1. gaseous Zr(MeCp)H3: PBE0-D3(BJ) shortest centre–ligand Zr–C bond length 2.460 Å, longest Zr–C distance from central atom to ligand 2.475 Å, central-atom-to-ligand Zr-H distance 1.866 Å, IAO partial charge of the central Zr atom 1.14 e, net Bader charge on the Zr center 2.09 e
2. gaseous ZrCp2(OEt)2: PBE0-D3(BJ) shortest centre–ligand Zr–C bond length 2.541 Å, longest Zr–C distance from central atom to ligand 2.569 Å, central-atom-to-ligand Zr-O distance 1.958 Å, IAO partial charge of the central Zr atom 1.45 e, net Bader charge on the Zr center 2.36 e
3. gaseous ZrCp(OH)3: PBE0-D3(BJ) shortest centre–ligand Zr–C bond length 2.533 Å, longest Zr–C distance from central atom to ligand 2.540 Å, central-atom-to-ligand Zr-O distance 1.944 Å, IAO partial charge of the central Zr atom 1.59 e, net Bader charge on the Zr center 2.54 e
4. gaseous ZrCpCl3: PBE0-D3(BJ) shortest centre–ligand Zr–C bond length 2.486 Å, longest Zr–C distance from central atom to ligand 2.494 Å, central-atom-to-ligand Zr-Cl distance 2.355 Å, IAO partial charge of the central Zr atom 1.26 e, net Bader charge on the Zr center 2.28 e
5. gaseous ZrCp(NMe2)3⁻, doublet, anion of: (cyclopentadienyl)tris(dimethylamido)zirconium: ωB97X-D3(BJ) (remark: the ion is at best metastable) shortest central atom–ligand distance d(Zr–C) 2.478 Å, max. central atom-ligand distance d(Zr-C) 2.631 Å, r(Zr-N) (center to ligand) 2.139 Å, Cp-Zr-N angle (min.) 108 degrees, maximum Cp–Zr–N angle 133 degrees, smallest N–Zr–N bond angle 94 degrees